DFT results

compound, space group, functional, density [g/cm³], cohesive energy [eV/atom], states at Fermi level [per eV per atom]
SnNi2NaTe2, P6_3/mmc, r²SCAN, 6.35, 3.29, 0.477